Computed values

Hf2Zr2VN5 (hafnium zirconium vanadium nitride) in C2/m / DFT-r2SCAN / V/N 11.4 A^3/atom
Ba-Sr-Au compound BaSrAu4 in Immm / BEEF-vdW / average DOS within approximately ±0.2 eV of the Fermi level 0.305 states/eV per atom
K2NbRuO6 (potassium niobium ruthenium oxide) in Fm-3m / AM05 / average DOS within approximately ±0.4 eV of the Fermi level 0.491 states/eV per atom
Mg3ZnO4 in Imm2, (100) surface, 7.0 Å film / DFT-PBEsol / surface energy γ 1.21 J/m²
La-Ag-Au compound La4AgAu3 in Pm / DFT-r2SCAN / V/N 27.8 A^3/atom
KNaOsCl6 (potassium sodium osmium chloride) in P312, lead substituting for sodium (Pb_Na), 1-in-6 replacement / DFT-r2SCAN / lattice parameter a 6.803 Å / c-axis length 6.554 Å / average of the 6 shortest interatomic distances from the doping site 2.870 Å / change in cell volume per atom 1.002 %
Ru-Rh compound Ru4Rh5 in I4/mmm, (110) face, 11.3 Å thick layer / DFT-HSE06 / work function Φ 5.27 eV
Cs2CdNiF6 (cesium cadmium nickel fluoride) in Fm-3m, neutral cesium vacancy (V_Cs), simulation box of 30 atoms / r2SCAN+rVV10 (remark: not the ground state; doubtful: the run may have ended in a false, metastable or unconverged electronic or spin state) / calculated maximum gap around the Fermi energy 2.272 eV / calculated E_gap (HOMO-LUMO) 0.000 eV
CaNiGa4 in Pmma, (001) surface, 20.5 Å film / BEEF-vdW / average DOS within approximately ±0.2 eV of the Fermi level 0.308 states/eV per atom
GeS, neutral sulfur vacancy (V_S) in a sheet, simulation box of 32 atoms / DFT-HSE06 (remark: doubtful) / IP 6.19 eV
HfZrSSe3 in Cm / DFT (LDA) / hole effective mass m_h* harmonically averaged over directions 0.255 m_0
Pt-Ni-Al compound PtNi3Al4 in I4/mmm, neutral aluminum vacancy (V_Al), 32-atom simulation cell, with respect to the elemental phases / DFT-HSE06 (remark: doubtful: it includes the strain energy of another functional's geometry) / formation enthalpy 2.56 eV
HfSn2S2Se4 in C2/m, 2D sheet, 1-layer-thick film / rev-vdW-DF2 / IP 6.03 eV
YFBr2 in P63/mmc, sheet, 3 layers / rev-vdW-DF2 / IP 7.56 eV
Ca-Pt-In compound Ca2Pt2In in C2/c, (100) face, 14.5 Å thick layer / optB88-vdW / calculated VBM–CBM gap 0.00 eV
Co-Cu-Ag-Al compound CoCuAgAl2 in Cmcm / DFT (LDA) / net magnetic moment μ 0.31 μB per atom